Fe3Ir13 [Amm2]; DFT-r2SCAN; ΔH_f -0.06 eV atom⁻¹